Task: estimate the r²SCAN result for ordered Na$_{1.5}$Li$_{0.5}$HfSe$_{3}$ [C2/m].
Answer: volume 23 Å³ per atom